According to MACE-MPA-0 (machine-learned potential), rock-salt CoN has an energy difference ΔE with respect to the zincblende phase of 375.6 meV per atom.